Simulation summary

CuCr2O4 (I41/amd), start: r²SCAN+U; G0W0 from r²SCAN+U; Eg (G₀W₀ on r²SCAN+U): 1.51 eV; smallest direct QP gap between same-spin bands from one-shot GW on r2SCAN+U: 1.57 eV; conduction band edge spin splitting (G0W0 on r2SCAN+U): 1.68 eV; valence band edge spin splitting (G0W0 on r2SCAN+U): 1.42 eV